Calculated properties

Compound; Symmetry; Theory; Remark; Formation energy [eV/atom]
La2TaNb3Au4 intermetallic; #21; optB86b-vdW; doubtful: it includes the strain energy of another functional's geometry; -0.2